Task: estimate the r2SCAN+rVV10 result for an aluminum adatom on rhodium (100) (remark: the program warned about an electronic state).
Answer: adatom–Rh bond length (shortest) at the most stable site 2.44 Å, perpendicular height over the clean surface's highest atom, in the most favorable site 1.50 Å, Bader partial charge at the energetically preferred site 1.48 e and magnitude of the adatom's Hirshfeld magnetic moment (spin only) at the lowest-energy site 0.00 Bohr magnetons